Computed values

Na on Ca's site in Ca3Ti2O7 [Cmc21] was studied in the study of a defect (r²SCAN, against HSE06's band edges), where its defect formation energy at mid-gap under the most favorable growth conditions equals 0.27 eV. A germanium dopant on a selenium site (Ge$_\text{Se}$) in S$_{3}$Sb$_{16}$Se$_{21}$ [P$\bar{1}$] was studied in the study of a defect (r²SCAN+rVV10, against HSE06's band edges), where its defect formation energy at mid-gap under the most favorable growth conditions equals 1.27 eV. Within the study of a defect (r²SCAN, against HSE06's band edges, with one trapped carrier's self-interaction removed), a lutetium dopant on a titanium site (Lu$_\text{Ti}$) in pre-perovskite lead titanate is found to have a defect formation energy at mid-gap under the most favorable growth conditions of 0.73 eV. Within the study of a defect (r²SCAN+rVV10, against HSE06's band edges), a silver dopant on a zinc site (Ag$_\text{Zn}$) in zinc telluride [P6$_{4}$22] is found to have a defect formation energy at mid-gap under the most favorable growth conditions of -0.06 eV. Zr on Ta's site in Ca2AgTaO6 [P21/m] was studied in the study of a defect (r²SCAN, against HSE06's band edges), where its defect formation energy at mid-gap under the most favorable growth conditions equals 1.39 eV. Within the study of a defect (r²SCAN+rVV10, against HSE06's band edges), interstitial Co in Bi3O2Se3 [I4/mmm] is found to have a defect formation energy at mid-gap under the most favorable growth conditions of 1.35 eV and an interstitial E$_{f}$ at E$_{F}$ = E$_{g}$/2 (elemental chemical potential) of 0.26 eV. A vanadium dopant on an indium site in wurtzite indium antimonide was studied in the study of a defect (r²SCAN+rVV10, against HSE06's band edges), where its defect formation energy at mid-gap under the most favorable growth conditions equals 1.30 eV. Within the study of a defect (r²SCAN, against HSE06's band edges), a gold dopant on a zinc site (Au$_\text{Zn}$) in zinc silicate [Pbca] is found to have a defect formation energy at mid-gap under the most favorable growth conditions of 2.45 eV.